Calculated properties

formula; space group; system; theory; remark; result
diamond-structure Si (Fd-3m) in which Zn replaces 0.781% of the atoms (N_Zn = 3.9×10²⁰ cm⁻³); -; neutral dopants in a periodic supercell, undoped r2SCAN lattice parameters, without SOC; TASK on r2SCAN geometries; "not checked against measurements; its carriers are neither clearly free nor bound"; "doping-induced conduction band edge shift (aligned at the host cores) 0.046 eV; band-unfolding weight of the CBM state 98 %; Zn-projected weight of the conduction-band edge 0.4 %; conduction band edge spin splitting (minority minus majority) 0.001 eV"
gaseous Ti(NEt2)2; -; name: bis(diethylamido)titanium; G0W0@ωB97X-D3(BJ)//ωB97X-D3(BJ); not checked against measurements; "binding energy of the occupied level numbered 1 from the HOMO, degenerate sets counted once 5.8 eV; binding energy of the occupied level numbered 2 from the HOMO, degenerate sets counted once 6.5 eV; binding energy of the occupied level numbered 3 from the HOMO, degenerate sets counted once 7.7 eV; binding energy of the occupied level numbered 4 from the HOMO, degenerate sets counted once 8.0 eV; binding energy of the occupied level numbered 5 from the HOMO, degenerate sets counted once 10.3 eV; binding energy of the occupied level numbered 6 from the HOMO, degenerate sets counted once 10.5 eV"
unsupported 6-cation-layer (010) slab cleaved from ferroelectric o-Hf0.5Zr0.5O2 (Pca21); -; polar axis c, Hf and Zr in alternate planes, 2×1 cell, bare, doped with 1 Ti for Hf per 53 Å² cell, dopants in the outermost cation layer; one-shot HSE06 on r2SCAN+rVV10 orbitals and geometries; the same calculation in r2SCAN+rVV10 missed its lab check; segregation energy relative to the slab center (negative = favorable) -0.723 eV per Ti
F/Mo(100) at a coverage of 7.6 atoms/nm²; -; recoil ejection of F from the surface, 0.79 nm² slab at 0 K, F launched at 6.058 eV along the outward normal from 0.01 Å below the top atom, 2 bonds to substrate Mo, single run; r2SCAN molecular dynamics; the fragment may still share charge with the slab where its flight was stopped; "force on F at 7.08 fs (positive back toward the surface) 2.96 eV/Å; force on F at 15.23 fs (positive back toward the surface) 2.80 eV/Å; force on F at 23.38 fs (positive back toward the surface) 1.96 eV/Å; force on F at 35.24 fs (positive back toward the surface) 1.67 eV/Å"
amorphous In-Ga-Zn-O (In:Ga:Zn = 1:2:1); -; "O atom (bonded to 1 In and 2 Ga; 3.05 Å from the defect) at an O vacancy (charge +2; the missing O was bonded to 2 In, 1 Ga and 1 Zn; nearest metals Ga at 2.1 Å, In at 2.3 Å, Zn at 2.6 Å, In at 3.1 Å and Zn at 3.3 Å)"; r2SCAN meta-GGA; "such values missed their lab check; a learned potential made the glass"; "electric quadrupole coupling constant C_Q of the O-17 nucleus 5.67 MHz; asymmetry η_Q of the quadrupole coupling tensor 0.35"
silicon; Fd-3m, cubic; Ir_Si at the 90° Shockley partial, Burgers vector 1/6⟨112⟩, line along ⟨110⟩, glide plane (111), core structure: glide set, with the single-period reconstruction, one defect per 15.4 Å of line; HSE06 on r2SCAN geometries; the same calculation in r2SCAN missed its lab check; "defect–dislocation interaction energy at E_F = E_g/2 above the VBM, attraction counted as positive, charge -1 at the core and +1 in bulk 1.22 eV; defect–dislocation interaction energy at defect charge q = +1, with attraction counted as positive 0.52 eV; defect–dislocation interaction energy at defect charge q = 0, with attraction counted as positive 1.05 eV; defect–dislocation interaction energy at defect charge q = -1, with attraction counted as positive 1.60 eV"
amorphous In-Ga-Zn-O (In:Ga:Zn = 2:3:1); -; Ga atom (bonded to 4 O at 1.83 to 1.89 Å) (the higher in coupling of 2 such), quenched, defect-free, sample ID 7; HSE06 on r2SCAN geometries; "such values missed their lab check; a learned potential made the glass"; quadrupole interaction constant C_Q of the ⁷¹Ga nucleus 21.5 MHz
amorphous In-Ga-Zn-O (In:Ga:Zn = 10:1:1); -; In atom (bonded to 5 O at 2.04 to 2.32 Å), quenched, defect-free, sample ID 6; HSE06 on r2SCAN geometries; "such values missed their lab check, which had only other elements; a learned potential made the glass"; quadrupole coupling constant C_Q of ¹¹⁵In -205 MHz
rutile tin dioxide; -; Zn–Nb defect pair (Zn(Sn)–Nb(Sn)), charge +1, spin 1, about C1 symmetry, nucleus: O with 2 Sn at 2.15 to 2.17 Å and 1 Zn at 2.32 Å, with the most spin; DD-PBE0 on HSE06 geometries; -; "a_iso(¹⁷O) -25.0 MHz; ¹⁷O anisotropic HFCC A_aniso (A∥ = A_iso + 2A_aniso) -67.2 MHz; eQV_zz/h at the ¹⁷O nucleus -14.2 MHz; net spin within the atom's Voronoi cell 0.930 electrons"
planar-constrained hexagonal h-GaN with 8.33% of the cations replaced by In; -; epitaxially strained to the (0001) plane of the wurtzite phase at +2% biaxial strain, single Ga44In4N48 SQS; DFT-LDA; the same calculation in HSE06 missed its lab check; computed band-gap energy (counting any defect levels) 1.7 eV
second intermediate in the aqueous cleavage of the Ge-Ge bond of GeH2(GeH3)-GeH3 (a cluster model of germanium) by F⁻; -; "2 further explicit waters, etchant at 1 mol/L, direct path with no adduct; at this point: with the bond broken and a new group on the center"; ωB97M-V/SMD//B3LYP-D4; -; "IAO charge on the central Ge atom 0.71 e; IAO charge on the leaving Ge -0.40 e"
4H-SiC; P63mc; Ga on Si's site next to Mg on Si's site, 4H polytype, charge 0, spin 3/2, on the hexagonal site of Si and the quasi-cubic site of Si, about Cs symmetry, nucleus: Si with 4 C at 1.82 to 1.89 Å, 1.82 Å from the atom with the most spin, mean of 2 alike; r2SCAN on HSE06 geometries; the isotropic part lacks core polarization; "²⁹Si isotropic hf coupling (A_xx + A_yy + A_zz)/3 10.1 MHz; silicon-29 dipolar hyperfine coupling constant (A∥ − A_iso)/2 -0.39 MHz"